Formula & Symmetry & Case & Method & Remark & Result \\
\hline
Pb$_2$ZrTiO$_6$ & R3m & Mn interstitial (Mn$_{\mathrm{i}}$), dopant-favourable growth limit, μ_Mn − μ_Mn(elemental) = -1.7 eV & r²SCAN with HSE06 band edges & a lower state may be missing; not checked against measurements & defect formation energy of the +6 charge state for E$_F$ at the valence band edge -5.75 eV; defect formation energy of the +5 charge state for E$_F$ at the valence band edge -5.99 eV; defect formation energy of the +4 charge state for E$_F$ at the valence band edge -5.78 eV; defect formation energy of the +3 charge state for E$_F$ at the valence band edge -4.99 eV; defect formation energy of the +2 charge state for E$_F$ at the valence band edge -2.47 eV; defect formation energy of the +1 charge state for E$_F$ at the valence band edge 0.71 eV \\
ordered In$_{0.5}$Al$_{0.5}$P & P$\bar{4}$m2 & Nb at the In position (Nb$_{\mathrm{In}}$), best-case growth conditions for incorporation, μ_Nb = -1.45 eV and μ_In = 0 eV with the elemental standard states as zero & r²SCAN with HSE06 band edges & not checked against measurements & defect formation energy of the +2 charge state for E$_F$ at the valence band edge 1.39 eV; defect formation energy of the +1 charge state for E$_F$ at the valence band edge 1.65 eV; defect formation energy of the 0 charge state for E$_F$ at the valence band edge 2.60 eV; defect formation energy of the -1 charge state for E$_F$ at the valence band edge 4.80 eV; ΔH$_f$ (E$_F$ = E$_{VBM}$ + E$_g$/2) 2.60 eV \\